Simulation summary

Compound, Space group, Theory, Theoretical least direct gap by G0W0 with spin-orbit coupling [eV], Theoretical excess of the least direct gap over the band gap by G0W0 with spin-orbit coupling [eV]
monoclinic Pb2Zr3S8, "C2/m, #12", G0W0 from r2SCAN (with r2SCAN's spin-orbit coupling added), 2.25, 0.33
HgP, C2/m, G0W0 from r2SCAN (with r2SCAN's spin-orbit coupling added), 1.50, 0.67
orthorhombic YSbSe3, "Pnma, #62", G0W0 from r2SCAN (with r2SCAN's spin-orbit coupling added), 1.58, 0.08
CsAg3Te2, C2/m, G0W0 from r2SCAN (with r2SCAN's spin-orbit coupling added), 1.14, 0.00
orthorhombic Cd2ZnTe2Se, "Cmc21, #36", G0W0 from r2SCAN (with r2SCAN's spin-orbit coupling added), 1.80, 0.00